gaseous TeCl(OMe)⁻ (doublet, anion of: chloro(methoxo)tellurium) was studied in ωB97X-D3(BJ), where its R_Te–Cl equals 2.677 angstrom, its R_Te–O equals 2.065 angstrom and its ∠Cl–Te–O equals 178 °.
gaseous TeCl(SMe)⁺ (doublet, cation of: chloro(methanethiolato)tellurium) was studied in ωB97X-D3(BJ), where its R_Te–Cl equals 2.256 angstrom, its R_Te–S equals 2.305 angstrom and its ∠Cl–Te–S equals 101 °.